Task: estimate the HSE06 result for cadmium at the indium position (Cd$_\text{In}$) (site 2 of 3) in In$_{3}$Ga$_{3}$AlSb$_{7}$ (space group Cm) (1 in 9).
Answer: ΔE$_{sub}$ 0.72 eV

Task: estimate the r2SCAN result for a neutral antimony vacancy (V$_\text{Sb}$) in Au$_{2}$Ga$_{2}$Sb (space group P6$_{3}$/mmc) (30-atom cell).
Answer: mean outward relaxation of the nearest neighbours around the defect 0.040 angstrom and greatest distance moved by any host atom 0.174 angstrom

Task: estimate the MS0 result for the (010) surface of Ag2CdSiSSe3 (space group Cm) (12.2 Å film).
Answer: ionization energy 5.83 eV

Q: What does PBEsol give for ZrTiTe$_{3}$ (space group P2$_{1}$/m) (remark: without LO-TO splitting)?
A: The highest phonon wavenumber at q = 0 (without LO–TO splitting) is 276 cm^-1.

Task: estimate the HISS result for SrReSi (space group P4/nmm).
Answer: volume per atom 23.8 Å^3/atom

Task: estimate the PBEsol+DMFT result for SrMnTeO$_{6}$ (space group P312).
Answer: largest persistent d-electron local moment in the paramagnet 2.963 μB and highest instantaneous on-site magnetic moment of the d electrons 3.163 μB

Task: estimate the r²SCAN+SOC result for Ga substituting for Sn in La3Ir2PtSn3 (space group P31m) (1 in 9).
Answer: DOS near E$_{F}$ (about ±0.4 eV) 0.490 states/eV per atom

Task: estimate the r2SCAN result for K$_{2}$SnZrSe$_{4}$ (space group P2/m).
Answer: computed energy gap between occupied and unoccupied states 0.057 eV